DFT results

SiO2 (space group P6222)
functional: MACE-MPA-0 (machine-learned potential)
energy per atom referenced to the P6322 structure: 8.96 meV per atom